Simulation summary

| compound | space group | functional | shear modulus G [GPa] | Young's modulus [GPa] |
|---|---|---|---|---|
| KCuTe | P63/mmc | r2SCAN+rVV10 | 23 | 56 |
| tetragonal Na2Zn3Sn2S8 | P-4, tetragonal | r²SCAN | 12 | 32 |
| In3Hf6N4 | P-6m2 | r²SCAN | 91 | 230 |
| orthorhombic Sc2HfS4 | Cmmm, orthorhombic | PBEsol | 56 | 136 |
| SrAl2C2 | Fddd | r²SCAN | 72 | 180 |
| triclinic Te3S2O15 | P-1, triclinic | r2SCAN+D4 | 34 | 82 |
| monoclinic Ag2TaNbO6 | C2/m, monoclinic | r²SCAN | 26 | 69 |
| orthorhombic GdLuO3 | Pnma, orthorhombic | r²SCAN | 74 | 192 |
| monoclinic trilithium tantalate | P2/c, monoclinic | r²SCAN | 64 | 158 |
| orthorhombic Cs2K2Mg3F10 | Cmce, orthorhombic | r2SCAN+rVV10 | 21 | 53 |
| Ti5Ir4 | P-3m1 | r²SCAN | 64 | 174 |
| orthorhombic MnRhGe | Pnma, orthorhombic | r²SCAN | 55 | 146 |